{"compound": "LiThSb", "space_group": "I4/mmm", "method": "DFT-r2SCAN", "heat of formation [eV per atom]": -0.80}
{"compound": "KCl3 (potassium trichloride)", "space_group": "P21", "method": "r²SCAN+rVV10", "heat of formation [eV per atom]": -1.26}
{"compound": "(NH4)3Ga2(PO4)3", "space_group": "C2/c", "method": "DFT-r2SCAN", "heat of formation [eV per atom]": -1.47}
{"compound": "Cd2SnO4", "space_group": "Pbam", "method": "r²SCAN+rVV10", "heat of formation [eV per atom]": -1.62}
{"compound": "Rb2GaCl7", "space_group": "P21/m", "method": "DFT-HSE06", "heat of formation [eV per atom]": -1.40}
{"compound": "NaCuZrS3", "space_group": "Cmcm", "method": "DFT-r2SCAN", "heat of formation [eV per atom]": -1.41}
{"compound": "Li3SiB3O8", "space_group": "P2", "method": "DFT-r2SCAN", "heat of formation [eV per atom]": -2.63}
{"compound": "BaSnS2", "space_group": "Pmn21", "method": "r²SCAN+rVV10", "heat of formation [eV per atom]": -1.43}